When molybdenum monoarsenide (No. 194) is calculated with DFT-PBEsol, the volume is 16 Å³ per atom.